When CaCo2SiSb [I4mm, tetragonal] is calculated with rMS-RPBEl (remark: doubtful: it includes the strain energy of another functional's geometry), the formation energy is -0.41 eV per atom.
We ran DFT-LDA on V4Pt [C2/m, monoclinic] (remark: doubtful: it includes the strain energy of another functional's geometry) and found that its formation energy is -0.27 eV per atom.
We ran AM05 on ScCoRhSi2 [I-4m2, tetragonal] and found that its formation energy is -0.95 eV per atom.
When MoSnS2Se2 [P-6m2, hexagonal] is calculated with BEEF-vdW (remark: doubtful: it relaxed to a cell whose proportions differ from the given one's by over 8%), the formation energy is -0.30 eV per atom.